Task: estimate the HSE06 hybrid DFT result for K3Ag3As2 (space group R-3m) (remark: doubtful: it includes the strain energy of another functional's geometry).
Answer: formation energy per atom -0.4 eV per atom